Sr7Bi3N2 (strontium bismuth nitride) (#65) by r2SCAN+rVV10 => free-carrier plasma energy without interband screening 1.70 eV, minimum unscreened ħω_p over polarizations 1.44 eV, ħω of the lowest plasmon 5.88 eV, absorptance averaged over the solar spectrum in the opaque limit 72 %, daylight transmittance of a 10 nm film 56 %, hyperbolic spectral bandwidth Δ(ħω) 0.04 eV
NbOBr3 (P-421m) by r2SCAN+rVV10 => number of electrons in occupied 4d states per Nb atom 3.0, normalized first moment of the occupied Nb 4d projected density of states about the VBM -3.03 eV, number of electrons in occupied 2p states per O atom 4.7, normalized first moment of the occupied O 2p projected density of states about the VBM -3.17 eV, number of electrons in occupied 4p states per Br atom 5.2, normalized first moment of the occupied Br 4p projected density of states about the VBM -1.44 eV
Co2ZrGe4O12 (#125) by r2SCAN+U => B_0 149 GPa
Sn(SO4)2·2H2O (P21/c) by r2SCAN+rVV10 => B_0 32 GPa
Rb3CoF6 (C2/m) by HSE06 => calculated smallest direct gap 4.19 eV
Zr4ZnAs (P4/mcc) by r2SCAN => ε″ (interband, 0.5 eV) 73, ε″ (interband, 0.75 eV) 54, ε″ (interband, 1 eV) 37, ε″ (interband, 1.25 eV) 27, ε″ (interband, 1.5 eV) 22, ε″ (interband, 2 eV) 21
V-Zn compound VZn8 (#139) by r2SCAN => V 3d PDOS at E_F (states/eV/V atom) 1.27, Zn 3d PDOS at E_F (states/eV/Zn atom) 0.008
Pd5CuAu6 (Cmmm) by r2SCAN => reflectivity for light of wavelength 450 nm 52 %, reflectivity for light of wavelength 550 nm 60 %, reflectivity for light of wavelength 633 nm 65 %, reflectivity for light of wavelength 650 nm 66 %
Y-Ni-Sn compound Y3Ni4Sn2 (#12) by r2SCAN => number of electrons in occupied 5p states per Sn atom 3.2, occupied Sn 5p band center relative to the Fermi level -3.18 eV
Ca4Au3Sn (Pmm2) by r2SCAN => principal component of the electric field gradient at the tin site 14.3 ×10²¹ V/m², (V_xx − V_yy)/V_zz at the Sn site 0.39
NaBe2GaF8 (sodium beryllium gallium fluoride) (#12) by r2SCAN => electron mass parallel to the b-axis 0.67 mₑ, electron effective mass at 4° from the normal to the bc plane 0.73 mₑ, m_e* at 4° from c 0.87 mₑ
LiSH·H2O (#12) by r2SCAN+rVV10 => number of electrons in occupied 2p states per O atom 5.1, normalized first moment of the occupied O 2p projected density of states about the VBM -4.86 eV, number of electrons in occupied 1s states per H atom 0.5, normalized first moment of the occupied H 1s projected density of states about the VBM -6.47 eV, number of electrons in occupied 3p states per S atom 4.9, normalized first moment of the occupied S 3p projected density of states about the VBM -1.17 eV
Ca2YAgTe4 (calcium yttrium silver telluride) (#10) by HSE06 => calculated energy gap 1.13 eV
Na4LiCuF8 (sodium lithium copper fluoride) (#65) by r2SCAN => magnetization M 0.00 μB per atom
Hf-Cr-Pt compound HfCr2Pt9 (#123) by r2SCAN => magnitude of the Cr spin magnetic moment with spin-orbit coupling 3.16 Bohr magnetons, net spin moment μ_S from a spin-orbit calculation 6.00 μB per formula unit
TiNbSe4 (titanium niobium selenide) (#12) by r2SCAN+rVV10 => second-order elastic constant C44 40.3 GPa, second-order elastic constant C55 27.6 GPa, second-order elastic constant C66 26.6 GPa, second-order elastic constant C15 -4.3 GPa, second-order elastic constant C25 -9.2 GPa, second-order elastic constant C35 -28.3 GPa